DFT results

intermetallic In2HfZn3 (P4/mmm) | PET-OMAD-S (machine-learned potential) | volume: 18.7 Å³/atom